DFT results

Task: estimate the DFT-r2SCAN result for Y₃Fe₂Si₄ (yttrium iron silicide) in C2/m.
Answer: elastic constant (C11) 160 GPa, elastic constant (C12) 74.1 GPa, elastic constant (C13) 41.6 GPa, elastic constant (C22) 195 GPa, elastic constant (C23) 46.4 GPa and elastic constant (C33) 210 GPa

Q: What does DFT-r2SCAN give for Sc4Rh2InGa in R-3m?
A: The elastic constant (C11) is 163 GPa, the elastic constant (C12) is 88.6 GPa, the elastic constant (C13) is 81.2 GPa, the elastic constant (C33) is 170 GPa, the elastic constant (C44) is 30.4 GPa and the elastic constant (C14) is -7.2 GPa.

Q: What does DFT-r2SCAN give for SrMnS₂ (strontium manganese sulfide) in P2₁/c?
A: The elastic constant (C46) is -6.8 GPa.

Task: estimate the DFT-r2SCAN result for the La-Zr-Fe compound La₂ZrFe₉ in R-3m.
Answer: elastic constant (C11) 157 GPa, elastic constant (C12) 80.4 GPa, elastic constant (C13) 75.3 GPa, elastic constant (C33) 167 GPa, elastic constant (C44) 37.9 GPa and elastic constant (C14) 4.4 GPa

Q: What does r²SCAN+rVV10 give for Sr2AuAs in Fm-3m?
A: The elastic constant (C11) is 108 GPa, the elastic constant (C12) is 19.7 GPa and the elastic constant (C44) is 23.5 GPa.

Q: What does r²SCAN+U give for AgCrF₄ (silver chromium fluoride) in P2₁/c?
A: The elastic constant (C46) is -13.9 GPa.

Q: What does r²SCAN+rVV10 give for rubidium germanium bromide in R3m?
A: The elastic constant (C11) is 30.6 GPa, the elastic constant (C12) is 8.7 GPa, the elastic constant (C13) is 9.8 GPa, the elastic constant (C33) is 16.1 GPa, the elastic constant (C44) is 12.6 GPa and the elastic constant (C14) is 5.1 GPa.

Q: What does r²SCAN+rVV10 give for Ag₂SO₄F in C2?
A: The elastic constant (C11) is 124 GPa, the elastic constant (C12) is 46.5 GPa, the elastic constant (C13) is 64.5 GPa, the elastic constant (C22) is 105 GPa, the elastic constant (C23) is 54.9 GPa and the elastic constant (C33) is 86.6 GPa.

Task: estimate the DFT-r2SCAN result for YPd4Au in F-43m.
Answer: elastic constant (C11) 211 GPa, elastic constant (C12) 118 GPa and elastic constant (C44) 63.4 GPa

Task: estimate the DFT-r2SCAN result for the Sr-Pd-Al compound SrPd₂Al₂ in P4/nmm.
Answer: elastic constant (C11) 124 GPa, elastic constant (C12) 59.4 GPa, elastic constant (C13) 74.7 GPa, elastic constant (C33) 107 GPa, elastic constant (C44) 32.7 GPa and elastic constant (C66) 14.5 GPa

Task: estimate the r²SCAN+rVV10 result for manganese ditelluride in P-3m1.
Answer: elastic constant (C11) 74.4 GPa, elastic constant (C12) 23.8 GPa, elastic constant (C13) 25.0 GPa, elastic constant (C33) 39.8 GPa, elastic constant (C44) 10.4 GPa and elastic constant (C14) -7.0 GPa

Task: estimate the r²SCAN+rVV10 result for AlGaZnTeSe₃ in P1.
Answer: elastic constant (C45) -0.8 GPa, elastic constant (C46) 0.3 GPa and elastic constant (C56) 1.1 GPa